DFT results

Hg1 Mg1 Na1 Sb1 (F-43m, cubic) by DFT-PBEsol => bulk modulus 41 GPa
half-Heusler NaZnSb by DFT-PBEsol => bulk modulus 44 GPa
Na3AuI2 (I4/mmm) by HISS+SOC => bulk modulus 17 GPa
Mn3Fe2RuNi3Ga3 (Imm2) by DFT-PBEsol => bulk modulus 210 GPa
C1 Cd1 N2 (R-3m, rhombohedral) by DFT-PBEsol (remark: doubtful: it relaxed to a cell whose proportions differ from the given one's by over 8%) => bulk modulus 98 GPa
Ag1 In1 Se5 Zn3 (P1, triclinic) by MACE-MPA-0 (machine-learned potential) => bulk modulus 50 GPa
Li2 Se3 Si1 (Cc, monoclinic) by SevenNet-l3i5 (machine-learned potential) => bulk modulus 27 GPa
As1 Ga3 N3 Sb1 (P3m1, trigonal) by DFT-HSE06 => bulk modulus 103 GPa
Al3 Co1 Pd2 (P-3m1, trigonal) by DFT-r2SCAN => bulk modulus 178 GPa
Ta2TiMoP4 (Pmm2) by DFT-PBEsol => bulk modulus 201 GPa
Ag2 Pb1 Te3 (Imm2, orthorhombic) by DFT-PBEsol => bulk modulus 43 GPa
Cu4 La1 Y1 (F-43m, cubic) by SevenNet-0 (machine-learned potential) => bulk modulus 78 GPa